Calculated properties

compound; space group; case; theory; remark; result
SrBiO3; R3; -; GGA-PBEsol; -; "orientationally averaged electronic relative permittivity εr,∞ 5.095; isotropically averaged refractive index n(λ → ∞) 2.257; ne − no -0.003"
Ta2Fe3Mn; R-3m; -; PBEsol+SOC; -; "N(E) within ~0.2 eV of EF 1.254 states/eV per atom; largest local magnetic moment (spin contribution) 1.657 Bohr magnetons; largest magnitude of the atomic orbital moment μL 0.073 Bohr magnetons"
Cd2Zn2S3Se; Cmm2; +1.2% [010] uniaxial strain; GGA-PBEsol; without LO-TO splitting; maximum zone-center phonon frequency (no LO-TO splitting) 292 cm⁻¹
Y2In2AlN5; R-3m; -; HSE06 hybrid DFT; without LO-TO splitting; maximum zone-center phonon frequency (no LO-TO splitting) 660 cm⁻¹